crystal & symmetry & system & functional & remark & surface energy [J/m²] \\
\hline
TbIrSi₃ & I4mm, tetragonal & (100) surface plane, 8.3 Å thick film & SevenNet-0 (machine-learned potential) & - & 1.06 \\
CaIn₂SnBi₂ & Pmc2₁, orthorhombic & (010) surface plane, 10.7 Å thick film & optB88-vdW & doubtful: it includes the strain energy of another functional's geometry & 0.54 \\
monoclinic indium orthoniobate & - & (010) surface plane, 11.6 Å thick film & PBEsol & - & 0.79 \\
MnFeS₃ & P2₁/m, monoclinic & (100) surface plane, 11.1 Å thick film & r2SCAN & doubtful: the cell isn't fully relaxed & 0.58 \\